Q: What does ωB97X-D3(BJ) give for gaseous Ga(OH)(Me-amd)2 (name: bis(N,N'-dimethylacetamidinato)(hydroxo)gallium)?
A: The ∠(N–Ga–O)_max is 121 degrees.

Task: estimate the HSE06 at r²SCAN's lattice result for a nearest-neighbor Si_Al–Li_Al pair in AlN (C1 geometry, q = 0).
Answer: d_min(Si–N) at the defect 1.712 Å and interatomic distance d_Li–N from the defect Li, averaged over 3 adjacent N atoms 1.970 Å

Q: What does HSE06-D3(BJ)//r²SCAN+rVV10 give for the reaction Si-O-H* + AlMe3 → Si-O-AlMe2* + CH4 (next cycle's ligand exchange; following O-H* + SiCl4 → O-SiCl3* + HCl and then O-SiCl3* + H2O → O-SiCl2(OH)* + HCl and then O-SiCl2(OH)* + H2O → O-SiCl(OH)2* + HCl and then O-SiCl(OH)2* + H2O → O-Si(OH)3* + HCl; the grafted Si is bonded to one O of the surface) on α-cristobalite SiO2(101) surface with 4.9 single silanol groups/nm² (computational cell spanning 1.63 nm^2) (remark: not checked against measurements)?
A: The energy of adsorption of the unreacted species (exothermic taken as negative) is -1.18 eV, the ΔE from infinitely separated reactants to infinitely separated products is -2.09 eV, the E_rxn at the preferred site among those considered (non-interacting reactants to non-interacting products) is -2.58 eV, the reaction energy from isolated reactants to adsorbed products (before desorption) is -2.24 eV and the desorption energy of the gaseous byproduct is 0.16 eV.

Q: What does optB88-vdW//rev-vdW-DF2 give for the surface reaction of adsorbed Zr(C2H5)Cl3 with adsorbed H, giving adsorbed ZrCl3 and C2H6, on the Al-terminated (110) face of D0₂₃-type ZrAl3 (remark: the same calculation in rev-vdW-DF2 missed its lab check; the saddle is only one stage's, and another may be higher; DFT didn't follow the whole path)?
A: The barrier height from the separately adsorbed reactants is 0.81 eV.

Q: What does RPBE ΔSCF on r²SCAN+rVV10 geometries give for a C atom (bonded to H, 2 C and Ru; one of 5 alike) of intact adsorbed (benzene)(1,3-cyclohexadiene)ruthenium on clean Ru(0001) (0.99 nm⁻² coverage) (remark: not checked against measurements; partly dissociated, with a bond stretched by over 18%)?
A: The core-level C 1s binding-energy shift (relative to C bonded to H, 2 C and Ru in gaseous Ru(C6H6)(chd), a weighted mean over 10 such atoms, after adding the adsorbate-free surface's work function) is -0.95 eV.

Task: estimate the DFT-HSE06 result for O interstitial near the amorphous Al2O3/amorphous SiO2 interface (5.5 Å deep in the amorphous Al2O3 measured from interface #2, number of bonds: 1 to O for charge +2 e, 2 to Al for charge -2 e) (remark: one site in one model; a metastable level; the defect moves or rebonds away from this site; not converged with the cell's size; its depth differs with its charge; this method missed its lab check).
Answer: vertical transition level relative to the a-Al2O3 valence band maximum, q = -1 → -2 3.49 eV, reorganisation energy released in charge state -2 after vertical charge transition from -1 1.64 eV, vertical transition level relative to the a-Al2O3 valence band maximum, q = -2 → -1 0.49 eV, reorganisation energy released in charge state -1 after vertical charge transition from -2 1.36 eV and configuration-coordinate difference ΔQ between the -1 and -2 charge states 3.2 amu^½ Å

Task: estimate the DFT-HSE06 result for C dangling-bond defect with three C back-bonds near the SiO2/diamond(111) interface (0.9 Å into the diamond from interface 2) (remark: one site in one model; this method failed its lab check on Si and SiC).
Answer: transition level above valence band of diamond (0/-1) 3.19 eV

Task: estimate the transition-state theory on r²SCAN+rVV10 result for the Ir monomer at an A step (square microfacet) on Os(0001) (remark: this method missed its lab check on barriers).
Answer: step-edge diffusion hop rate per path along the lower side of the step at 25 °C 2.2e-13 s⁻¹, step-edge diffusion hop rate per path along the lower side of the step at 100 °C 2.8e-08 s⁻¹, step-edge diffusion hop rate per path along the lower side of the step at 250 °C 0.018 s⁻¹ and step-edge diffusion hop rate per path along the lower side of the step at 400 °C 30 s⁻¹

Task: estimate the HSE06+D3(BJ)//r²SCAN+rVV10 result for a 2-atom Bi cluster on bare InP(110) (lowest form found, unreacted with the surface) (remark: the same calculation in r2SCAN+rVV10 missed its lab check).
Answer: energy per atom to break the cluster up completely into isolated adatoms on the surface 0.31 eV, adatom detachment energy (one atom, final state an isolated adatom) 0.62 eV and binding energy per atom relative to free atoms (positive = bound) 2.38 eV

Q: What does rev-vdW-DF2 give for the reaction Ni(CH2CHCH2)(Cp)* → Ni(Cp)* + CH2CHCH2* on Ni/Si-terminated NiSi(111) precovered with 2.6 N(CH3)2 per nm² (periodic surface cell of 1.16 square nanometres) (remark: this method missed its lab check on clean surfaces' barriers; the barrier may be too high, as the path starts above the reactants' lowest state; the layer rearranges into a higher form than its reference, and a lower one may exist; any barrier to entering the layer is left out)?
A: The TS energy vs. gas-phase reactant is -0.31 eV.

Task: estimate the r²SCAN+rVV10 on rescaled r²SCAN geometries result for the bound N–vacancy pair, with the vacancy on the C site, in cubic NbC (Fm-3m, No. 225) (remark: not checked against measurements).
Answer: log₁₀ c_v for 50% N trapping at 100 °C (c_v in vacancies per host atom) -66.6, log₁₀ c_v for 50% N trapping at 400 °C (c_v in vacancies per host atom) -36.5 and log₁₀ c_v for 50% N trapping at 800 °C (c_v in vacancies per host atom) -22.5

Q: What does PW6B95-D3(BJ)//ωB97X-D3(BJ) give for the reactant complex (RC) of the protolysis Ti(CH3O)2F2(g) + CH3OH(g) → Ti(CH3O)3F(g) + HF(g) (singlet state) (remark: not checked against measurements)?
A: The ΔH_298 with respect to the isolated reactants is -41.1 kJ/mol.

Q: What does HSE06 ΔSCF on r²SCAN+rVV10 geometries give for a C atom (bonded to 3 H and N; one of 2 alike) of intact adsorbed AlH3(NEtMe2) on hydroxylated α-Al2O3(0001), with 15.3 bridging OH per nm² (coverage 0.73 per nm²) (remark: not checked against measurements)?
A: The core-level C 1s binding-energy shift (relative to C bonded to 3 H and N in gaseous AlH3(NEtMe2)) is -1.24 eV.

Task: estimate the PBEsol on r²SCAN+rVV10 geometries result for anatase TiO2 co-doped with 1 Al and 1 V on Ti sites per 16 formula units (lowest-energy configuration found, zero stress, space group Pm, axes of the ideal anatase cell with a ≤ b) (remark: not checked against measurements).
Answer: average Born effective charge of V along the a axis 6.04 e, mean Born effective charge Z*_bb of V 6.70 e, mean Z*_cc(V) 6.56 e, average Born effective charge of O along the a axis -3.17 e, mean Born effective charge Z*_bb of O -3.12 e and mean Z*_cc(O) -2.79 e

Task: estimate the r²SCAN on HSE06 geometries result for Ge on La's site next to a vacancy of O in hexagonal La2O3 (P-3m1) (charge 0, spin 1/2, on the O site with 4 La at a mean 2.39 Å, about Cs symmetry, nucleus: O with 5 La at 2.40 to 2.85 Å, 3.19 Å from the atom with the most spin) (remark: this charge is never the stable one; in a test radical the isotropic part was over 25% off the all-electron value).
Answer: isotropic hyperfine interaction with the oxygen-17 nucleus -16.1 MHz and axial component of the ¹⁷O hyperfine tensor, (A∥ − A_iso)/2 -3.63 MHz

Task: estimate the r²SCAN on HSE06 geometries result for a nearest-neighbor Se_Si–S_Si pair in Si (charge +1, spin 1/2, about C3v symmetry, nucleus: Si with 4 Si at 2.35 to 2.37 Å, 5.9 Å from the atom with the most spin, mean of 6 alike) (remark: probably depends on the cell's size; sensitive to the k-mesh).
Answer: net spin within the atom's Voronoi cell 0.007 electrons

Q: What does r²SCAN+rVV10 give for a Sc atom (bonded to H and 11 C, and to Cu of the surface) of intact adsorbed ScCp3 on bare Cu(111) (coverage 1.14 per nm²) (remark: partly dissociated, with a bond stretched by over 18%)?
A: The d(Sc–H) is 2.12 Å, the minimum bond distance r_min(Sc–C) is 2.46 Å, the longest Sc-C bond distance is 2.62 Å, the adsorbate–surface Sc–Cu bond length is 3.40 Å and the vertical distance above the highest heavy atom of the adsorbate-free surface is 3.4 Å.

Q: What does rev-vdW-DF2 give for Hf(NH2)F3(ads) → Hf(NH)F3(ads) + H(ads) on HfN(100) with mixed Hf/N termination (remark: this method puts whole depositions too far uphill)?
A: The reaction energy for separately adsorbed reactants and products is -0.34 eV.

Q: What does r²SCAN ΔSCF on r²SCAN+rVV10 geometries give for a surface Mo atom (bonded to 10 Mo, and to F of the adsorbate; 0.1 Å above the adsorbate-free surface's top heavy atom) beside intact adsorbed CH3F on bare Mo(110) (coverage 0.89 per nm²) (remark: its lab check passed, but had no case like this)?
A: The BE(Mo 3d5/2) relative to the Fermi edge with single-line experimental calibration is 227.83 eV, the Mo 3d5/2 CLS relative to the substrate component is -0.06 eV, the Mo 3d5/2 initial-state shift vs. the substrate line is 0.09 eV and the final-state (screening) contribution to the Mo 3d5/2 binding energy shift from the substrate line is -0.15 eV.

Q: What does HSE06 on r²SCAN geometries give for an O atom (bonded to 1 In, 1 Ga and 1 Zn; 2.90 Å from the defect) at an O vacancy (charge 0; the missing O was bonded to 3 In and 1 Zn; nearest metals Zn at 1.9 Å, In at 1.9 Å, In at 2.1 Å, In at 2.3 Å and Ga at 3.3 Å) in a-InGaZnO (In:Ga:Zn = 2:1:3) (remark: such values missed their lab check; a learned potential made the glass)?
A: The C_Q(¹⁷O) is 4.88 MHz.

Q: What does DFT-r2SCAN give for an O atom (bonded to 1 In, 1 Ga and 1 Zn; 3.62 Å from the defect) at an O vacancy with one H 4.0 Å away (charge -1; as H on metal; the missing O was bonded to 1 In, 1 Ga and 1 Zn; the metals nearest to the vacant site are Ga at 1.4 Å, In at 1.7 Å, Zn at 2.2 Å, Zn at 3.3 Å and In at 3.5 Å) in amorphous InGaZnO4 (remark: not checked against measurements; a learned potential made the glass; metals trap two of the electrons, and in HSE06 such forms are almost never as stable as charge +1; without the cell's charged background, about 0.2 eV higher per unit of positive charge; with the core hole its sign may differ)?
A: The O 1s XPS binding energy shift (initial-state approximation) referenced to the mean of all O sites in the defect-free film is -0.61 eV and the initial-state O 1s core-level shift (CLS) from the same atom's binding energy in the pristine structure is 0.05 eV.

Task: estimate the PBEsol on HSE06 geometries result for a nearest-neighbor H_i–Fe_Ga pair in beta-Ga2O3 (charge 0, spin 2, on the Ga site with 6 O at a mean 2.00 Å, about C1 symmetry, nucleus: O with 3 Ga at 1.84 to 2.03 Å and 1 Fe at 2.17 Å, 2.17 Å from the atom with the most spin).
Answer: isotropic hyperfine interaction with the oxygen-17 nucleus -11.0 MHz, axial component of the ¹⁷O hyperfine tensor, (A∥ − A_iso)/2 -2.60 MHz and net spin within the atom's Voronoi cell 0.060 electrons

Q: What does PW6B95-D3(BJ)//ωB97X-D3(BJ) give for the gas-phase oxidative addition Rh(EtCp) + HI → RhH(EtCp)I (remark: the same calculation in ωB97M-V missed its lab check on transition metals' reaction enthalpies)?
A: The heat of reaction ΔH at 298 K is -235.4 kJ/mol.

Task: estimate the DFT (LDA) result for Sr-doped polar orthorhombic Hf0.25Zr0.75O2 (Pca2₁) with Sr on 6.25% of cation sites and charge-compensating vacancies on 3.12% of O sites (stress-free, one Zr23Hf7Sr2O62 SQS, monodomain, 1 = long axis, 3 = polarization direction with fluorite as the nonpolar reference) (remark: not checked against measurements).
Answer: piezoelectric stress coefficient e33 -1.67 C/m², piezoelectric stress coefficient e31 -0.79 C/m², piezoelectric stress coefficient e32 -1.83 C/m², piezoelectric stress coefficient e15 -0.15 C/m² and piezoelectric stress coefficient e24 0.61 C/m²

Task: estimate the DFT-r2SCAN result for a Zn atom (bonded to 3 O at 1.85 to 1.92 Å) in amorphous Ga-Zn oxide (Ga:Zn = 1:2) (defect-free, quenched sample 5) (remark: such values missed their lab check; a learned potential made the glass).
Answer: ⁶⁷Zn NMR quadrupolar coupling parameter C_Q 57.1 MHz and EFG asymmetry parameter η 0.29

Task: estimate the r²SCAN+rVV10//rev-vdW-DF2 result for CHC* dissociation into C2* + H* on ScSi(010) (Sc/Si termination, c < a < b setting) (remark: the same calculation in rev-vdW-DF2 missed its lab check).
Answer: energy barrier for the surface reaction from the adsorbed initial state 0.86 eV

Task: estimate the rev-vdW-DF2 result for the reaction CH3C(O)O* + O* → CH2C(O)O* + OH* on Rh(100).
Answer: C–H distance in the transition state, breaking bond 1.47 Å, r(H···O) of the newly forming bond in the transition structure 1.18 Å, rigid-slab imaginary frequency at the first-order saddle point, given as a positive number 1185 1/cm, net atomic Bader charges summed over the adsorbate in the transition state -1.33 e and zero-point energy contribution to the forward activation barrier -0.13 eV

Task: estimate the r²SCAN ΔSCF result for P on Si's site next to a vacancy of Hf in HfSiO4 (I41/amd) (charge -3, atom: O with 1 P at 1.50 Å and 1 Hf at 2.09 Å, 1.5 Å from the defect) (remark: such values missed their lab check).
Answer: change in oxygen 1s binding energy from its perfect-crystal value -0.57 eV, initial-state contribution to the O 1s core-level shift relative to the perfect crystal -0.87 eV and final-state relaxation contribution to the O 1s BE shift from the perfect-lattice value 0.30 eV

Q: What does HSE06 on r²SCAN geometries give for the nearest metal to an H on metal at interstitial H (charge -1) in amorphous oxide of Ga and Zn in the atomic ratio 2:1 (remark: such values missed their lab check; a learned potential made the glass; some sites include a lasting rearrangement of the glass; most sites probably have a lower form)?
A: The ⁶⁷Zn nuclear quadrupole coupling constant C_Q (mean absolute value, 8 sites with Zn in that position) is 22.7 MHz, the unsigned ⁶⁷Zn QCC (C_Q), min. over 8 Zn sites is 12.3 MHz, the max abs(C_Q) of ⁶⁷Zn over 8 sites where the atom is Zn is 57.8 MHz, the ⁶⁷Zn C_Q magnitude std. dev. (1σ, 8 Zn sites) is 15.0 MHz, the absolute ⁷¹Ga C_Q (mean of 24 sites where that metal is Ga) is 21.6 MHz and the absolute ⁷¹Ga C_Q (lowest of 24 sites where that metal is Ga) is 10.1 MHz.

Task: estimate the ωB97M-V//ωB97X-D3(BJ) result for gaseous Mo(NCMe)2 (name: bis(acetonitrile)molybdenum) (remark: the singlet is spin-contaminated, so the true gap is probably about twice this).
Answer: E(singlet) − E(triplet) 0.33 eV

Q: What does DFT (LDA) give for charge-compensated Er-doped tetragonal Hf0.5Zr0.5O2 (P42/nmc) with Er on 6.25% of cation sites and vacancies on 1.56% of O sites (coherent with the (111) plane of the polar phase at 0% biaxial strain, in its own most stable orientation, one SQS supercell (Hf15Zr15Er2O63)) (remark: not checked against measurements; 4f levels left out)?
A: The calculated energy gap (counting any defect levels) is 4.1 eV.

Task: estimate the result of a mean-field microkinetic model on rev-vdW-DF2 (worse than guessing on published processes) for thermal ALD of Ir on Ir(100) from Ir(hfac)(CO)2, then O3, then H2 (doses: 10 Pa for 2 s then 100 Pa for 10 s then 100 Pa for 10 s, with 5 s purges, hfac: hexafluoroacetylacetonate) (remark: this model missed its lab check; the model has no sink for the precursor's carbon, so any that stays limits growth; the precursor may go on decomposing, so the real window may end far lower).
Answer: lower limit of the ALD temperature window (scanned from 50 to 400 °C) 100 °C